Calculated properties

1. MoNbN2 (Imm2, no. 44): MACE-MPA-0 (machine-learned potential) formation enthalpy -0.70 eV per atom